With DFT-HSE06, we obtain for the Au(Zr) defect in monoclinic ZrO₂ (charge -2, spin 1/2, about C1 symmetry, nucleus: Zr with 7 O at 2.07 to 2.30 Å, 3.05 Å from the atom with the most spin) (remark: hardly checked against measurements for such a metal; the isotropic part lacks core polarization) a ⁹¹Zr anisotropic hyperfine coupling constant b (A∥ = a + 2b) of -0.23 MHz.

With r²SCAN on HSE06 geometries, we obtain for Al on Hf's site next to Al on Hf's site in HfZrO4 (Pc) (polar orthorhombic phase, Hf and Zr in alternate (001) planes, charge -1, spin 1/2, about C1 symmetry, nucleus: Zr with 7 O at 2.03 to 2.33 Å, 2.22 Å from the atom with the most spin) (remark: this charge is never the stable one; the isotropic part lacks core polarization; in a test radical the isotropic part was over 25% off the all-electron value) a ⁹¹Zr anisotropic hyperfine coupling constant b (A∥ = a + 2b) of -0.58 MHz.